First-principles data

We ran rev-vdW-DF2 on the reaction B2* → 2 B* on Ru/Si-terminated CsCl-type RuSi(110) and found that its r‡(B–B), breaking bond is 2.71 Å, its ν‡ (magnitude of the imaginary frequency, fixed slab) is 102 cm^-1, its Q_ads^TS (Bader, net) is -1.20 e and its ZPE(TS) − ZPE(reactant state) is -0.03 eV.

When BBB(ads) → B2(ads) + B(ads) on Al-terminated Al₃Ta(110) is calculated with rev-vdW-DF2, the r‡(B–B), breaking bond is 3.14 Å, the ν‡ (magnitude of the imaginary frequency, fixed slab) is 135 cm^-1, the Q_ads^TS (Bader, net) is -4.67 e and the ZPE(TS) − ZPE(reactant state) is -0.04 eV.

We ran rev-vdW-DF2 on B2* dissociation into 2 B* on the Al/Sc-terminated Al₃Sc(111) surface (remark: the saddle has no imaginary mode on a rigid slab; the surface itself rearranges) and found that its r‡(B–B), breaking bond is 2.81 Å, its Q_ads^TS (Bader, net) is -3.90 e and its ZPE(TS) − ZPE(reactant state) is -0.05 eV.

When the reaction BBB(a) → B2(a) + B(a) on Al-terminated γ-TiAl(110) is calculated with rev-vdW-DF2 (remark: the saddle has no imaginary mode on a rigid slab; the surface itself rearranges), the r‡(B–B), breaking bond is 2.50 Å and the ZPE(TS) − ZPE(reactant state) is -0.07 eV.

We ran rev-vdW-DF2 on the loss of one B atom from adsorbed BBB to the Rh(211) surface, leaving B2* and B* (remark: the saddle has no imaginary mode on a rigid slab) and found that its r‡(B–B), breaking bond is 2.39 Å, its Q_ads^TS (Bader, net) is 0.51 e and its ZPE(TS) − ZPE(reactant state) is -0.04 eV.

When BBB_ads → B2_ads + B_ads on aluminum-terminated theta-phase CuAl₂(001) is calculated with rev-vdW-DF2 (remark: the saddle has no imaginary mode on a rigid slab), the r‡(B–B), breaking bond is 2.65 Å, the Q_ads^TS (Bader, net) is -4.72 e and the ZPE(TS) − ZPE(reactant state) is -0.04 eV.

When B2* dissociation into 2 B* on the Al/Rh-terminated RhAl(110) surface is calculated with rev-vdW-DF2 (remark: the barrier may be too low, as DFT didn't follow the whole path), the r‡(B–B), breaking bond is 2.55 Å, the ν‡ (magnitude of the imaginary frequency, fixed slab) is 71 cm^-1, the Q_ads^TS (Bader, net) is -0.94 e and the ZPE(TS) − ZPE(reactant state) is -0.04 eV.